Computed values

Interstitial C paired with Cu substituting for Ru in Ru (space group #194) (3.31 Å pair in a 96-site cell, 3 host atoms common to both first shells, C–Ru coordination number 6) was studied in DFT-r2SCAN, where its shortest C-Ru interatomic distance equals 1.99 angstrom.